Computed values

We ran r²SCAN+rVV10 with HSE06 band edges on a vacancy on the Mg sublattice in MgCdGe$_2$As$_4$ [I$\bar{4}$, #82] and found that its number of unpaired electrons per defect of charge -1 is 1 and its number of unpaired electrons per defect of charge -2 is 0.00.
When a S antisite on the Ge site in Ag$_2$GeTeS$_2$ [Imm2, #44] (defect formation energy minimized over growth conditions) is calculated with r²SCAN+rVV10 with HSE06 band edges, the defect formation energy of the +1 charge state for E$_F$ at the valence band edge is 2.01 eV, the defect formation energy of the 0 charge state for E$_F$ at the valence band edge is 2.05 eV, the defect formation energy of the -1 charge state for E$_F$ at the valence band edge is 2.88 eV and the defect formation energy of the -2 charge state for E$_F$ at the valence band edge is 4.07 eV.
We ran r²SCAN with HSE06 band edges on a vacancy on the Mg sublattice in BaSr$_2$MgSi$_2$O$_8$ [P$\bar{3}$m1, #164] and found that its number of unpaired electrons per defect of charge -1 is 1 and its number of unpaired electrons per defect of charge -2 is 0.00.
When a random alloy of ZnV0.5Cr1.5O4 [Fd-3m] is calculated with r²SCAN+U, the formation energy per atom is -2.28 eV atom⁻¹.